Calculated properties

Q: What does r²SCAN give for In2RuO5 in No. 12?
A: The crystal density is 6.75 g/cm³, the E_compound − E_competing phases is 132 meV/atom and the cohesive energy (E_coh) is 4.63 eV per atom.

Task: estimate the r²SCAN result for Mn4AlC3 in No. 194.
Answer: ΔEf 0.0 eV per atom

Task: estimate the r2SCAN+rVV10 result for Ag4P3 in No. 2.
Answer: ΔEf 0.0 eV per atom

Task: estimate the r2SCAN+rVV10 result for Si3PCl in P21/m.
Answer: ΔEf -0.4 eV per atom

Q: What does r²SCAN give for Be7Ni8Cr14Sn2O40 in No. 6?
A: The net spin moment is 0.2 μ_B/atom.

Task: estimate the r2SCAN+U result for Ni2WO5 in No. 12.
Answer: net spin moment 0.2 μ_B/atom

Q: What does r2SCAN+rVV10 give for Mg2WSe5 in No. 187?
A: The cell volume per atom is 21 Å³ per atom.

Task: estimate the r2SCAN+rVV10 result for NaFeSe2 in No. 1.
Answer: calculated bandgap energy 0.8 eV